Formula  Case  Functional  Remark  Result
clean (110) surface of tungsten  reaction HfCl4 → HfCl3* + Cl* at a full inhibitor layer of ethanethiol (bound by EtSH → C2H5S* + ½ H2; 6.1 per nm²), less one molecule per cell,, surface cell area 1.48 nm², p = 10 Pa  transition-state theory on optB88-vdW//r2SCAN+rVV10  not checked against measurements; from a constrained structure, not a true saddle; the top may be a constrained point on the way into the layer; the top of the way in, as none of the reaction's own was located; with estimated vibrations  activation energy for reaction out of the adsorbed state from the Arrhenius equation at 250 °C 0.25 eV; log10 of the rate constant from the adsorbed state in s⁻¹ at 250 °C 9.2; log10(k_−1/s⁻¹) for the reverse step at 250 °C 3.9; log10 of the one-way (forward) rate per site in s⁻¹ at 250 °C, with no reverse reaction 0.4
pristine TiN(100)  reaction [C6H5N]H* + NiCp2 → [C6H5N]Ni(C5H5)* + CpH (NiCp2 = bis(cyclopentadienyl)nickel) at a full inhibitor layer of aniline (bound by aniline → C6H6N* + ½ H2; 4.5 per nm²), less one molecule per cell,, surface cell area 1.78 nm², p = 10 Pa  transition-state theory on optB88-vdW//r2SCAN+rVV10  not checked against measurements; a spectator ligand has slipped on or left its metal; with estimated vibrations  activation energy for reaction out of the adsorbed state from the Arrhenius equation at 250 °C 2.84 eV; log10 of the rate constant from the adsorbed state in s⁻¹ at 250 °C -14.4; log10(k_−1/s⁻¹) for the reverse step at 250 °C 7.8; log10 of the reaction probability at 250 °C -24.0
bare amorphous HfO2  reaction [C6H5N]H* + Hf(NMe2)4 → [C6H5N]Hf(NMe2)3* + HNMe2 (Hf(NMe2)4 = tetrakis(dimethylamido)hafnium) at a full inhibitor layer of aniline (bound by aniline → C6H6N* + H*; 1.7 per nm²), 1.19 nm² cell, gas at 10 Pa  transition-state theory on rev-vdW-DF2//r2SCAN+rVV10  not checked against measurements; one patch of a glass that a learned potential made; with estimated vibrations  activation energy for reaction out of the adsorbed state from the Arrhenius equation at 250 °C 1.96 eV; log10 of the rate constant from the adsorbed state in s⁻¹ at 250 °C -5.8; log10(k_−1/s⁻¹) for the reverse step at 250 °C 5.2; log10 of the reaction probability at 250 °C -16.1
amorphous SiO2 with 4.1 OH per nm²  reaction O-H* + AlHMe2 → O-AlHMe* + CH4 (AlHMe2 = hydridodimethylaluminium) at a full inhibitor layer of (dimethylamino)trimethylsilane (bound by SiMe3(NMe2) + H* → SiC3H9* + C2H7N; 2.8 per nm²), 1.45 nm² cell, gas at 10 Pa  transition-state theory on optB88-vdW//r2SCAN+rVV10  not checked against measurements; one patch of a glass that a learned potential made; the slab has a lower form; with estimated vibrations  activation energy for reaction out of the adsorbed state from the Arrhenius equation at 250 °C 0.80 eV; log10 of the rate constant from the adsorbed state in s⁻¹ at 250 °C 5.5; log10(k_−1/s⁻¹) for the reverse step at 250 °C -8.4; log10 of the reaction probability at 250 °C -6.8